Calculated properties

NbC in Fm3̄m, No. 225, cleavage fracture on (211) planes, a cut that shares one atomic plane's atoms between the two sides, with C outermost on one side and Nb on the other; r2SCAN (remark: not checked against measurements; may depend on the slab's thickness; r2SCAN probably overstates the clean faces' magnetism); relaxed work of separation W_sep in the 1×1 surface cell (both surfaces combined) 5.75 J/m^2
amorphous InGaZnO_x (In/Ga/Zn molar ratio 1/4/1), Zn atom (bonded to 4 O at 1.92 to 2.28 Å), quenched sample no. 1, free of defects; LAK on r²SCAN geometries (remark: such values missed their lab check; a learned potential made the glass); ⁶⁷Zn quadrupolar coupling constant C_Q 34.2 MHz
gas-phase dissociation GaMe2(NHtBu)⁺ → GaMe2⁺ + NHtBu; ωB97M-V//ωB97X-D3(BJ) (remark: not checked against measurements); 0 K dissociation energy 1.92 eV
rutile TiO2, (101) film strained 25% of the way to the lattice of MoO2, space group P21/c; LDA (remark: not checked against measurements); computed bandgap 1.85 eV
gaseous MoCp2Me, name: bis(cyclopentadienyl)(methyl)molybdenum; binary-encounter-Bethe (BEB) theory on Hartree-Fock orbitals with an ωB97M-V threshold (remark: not checked against measurements; Hartree-Fock's electronic state may differ from DFT's); electron-impact ionization rate constant (Maxwellian EEDF, T_e = 2 eV) 2e-15 m³/s; electron-impact ionization rate constant (Maxwellian EEDF, T_e = 3 eV) 1.1e-14 m³/s; electron-impact ionization rate constant (Maxwellian EEDF, T_e = 5 eV) 5.3e-14 m³/s; electron-impact ionization rate constant (Maxwellian EEDF, T_e = 10 eV) 2.3e-13 m³/s
COS/Si(100)-(2×1) with OH and H on opposite ends of each dimer and every OH on the same side of the row, non-dissociative adsorption, θ = 0.85 nm⁻²; r²SCAN+rVV10 (remark: at best metastable, as a reacted form is lower in r2SCAN+rVV10); d_min(H···O) for O-H···O hydrogen bonds donated by the surface 2.15 Å; largest S-C bond length change upon adsorption -0.004 Å; largest C-O bond length change upon adsorption 0.003 Å
YAG (Y₃Al₅O₁₂), substitutional Mg on the Al site (Mg(Al)), substitutional 16a site bonded to 6 O, mean bond length at the site 1.92 Å, atoms exchanged with the pure elemental phases; r²SCAN with HSE06 band edges (remark: not checked against measurements); midgap formation energy 1.92 eV; defect charge state q (E_F at midgap) -1 e
gaseous Mo(O)H⁻, quintet, anion of: hydridooxomolybdenum; PBE0-D3(BJ)//ωB97X-D3(BJ) (remark: a ground state's spin is unsure); E(triplet) − E(quintet) 0.27 eV
FeB-type TiSi; HSE06 (remark: not checked against measurements); ρ₀λ product along a (constant mean free path approximation) 35.9 ×10⁻¹⁶ Ω m²; product of bulk resistivity and electron mean free path for current along b, with constant mean free path 32.7 ×10⁻¹⁶ Ω m²; c-axis ρ₀λ figure of merit in the constant-mean-free-path approximation 35.7 ×10⁻¹⁶ Ω m²; orientation-averaged ρ₀λ figure of merit in the constant-mean-free-path approximation 34.7 ×10⁻¹⁶ Ω m²
bond-switch-generated a-SiO₂ of normal density, reaction Si-O + H2O → Si-OH + H-O of one molecule with one Si-O bond, one typical bond, r = 1.61 Å, θ(Si–O–Si) = 166°, nearest neighbors of attacked Si: 4 O, of leaving O: 2 Si; PBE0-D3(BJ) on r²SCAN+rVV10 geometries (remark: the glass is a bond-switching model; the attacked bond doesn't fully break); computed E_g(Γ) of the product cell 8.06 eV
amorphous In-Ga oxide (In:Ga = 1:1), 14 O atoms (those within 4 Å of the defect) at an O vacancy holding one H (charge -1; as H on metal; the missing O was bonded to 3 In and 1 Ga; nearest metals In at 2.0 Å, Ga at 2.1 Å, In at 2.2 Å, In at 2.4 Å and Ga at 3.2 Å); r2SCAN (remark: not checked against measurements; a learned potential made the glass; it may ionize in a larger cell; metals trap two of the electrons, and in HSE06 such forms are almost never as stable as charge +1; without the cell's charged background, about 0.2 eV higher per unit of positive charge); average initial-state O 1s core-level binding energy shift relative to the same atoms in the defect-free structure -0.10 eV
dissociation of an isolated MnCl(CO)₃ molecule into Mn(CO)₃ and Cl⁻ upon capture of a free electron; B2GP-PLYP-D3(BJ)//ωB97X-D3(BJ) (remark: not checked against measurements; the double hybrid and the other functionals disagree; spin-contaminated); thermochemical reaction threshold ΔE(0 K) 1.44 eV